Simulation summary

We ran LAK on r²SCAN geometries on carbon-doped InP (F-43m) with a dopant concentration of 3.1×10²⁰ atoms/cm³ (1.56% of the indium replaced) (neutral-dopant supercell, cell held at the pristine r2SCAN+rVV10 lattice, point symmetry 3m at the site, spin-orbit coupling omitted) (remark: not checked against measurements; another form is close in energy, and other methods may prefer it) and found that its theoretical average majority-spin C p-level energy in the gap above the valence-band edge is 0.37 eV, its theoretical E_min − E_VBM of the majority-spin C p in-gap band is 0.33 eV, its theoretical E_top of the majority-spin C p gap level − E_VBM is 0.38 eV, its occupation of the in-gap majority-spin C p state is 100 % and its fraction of the majority-spin C p in-gap state localized on C is 28 %.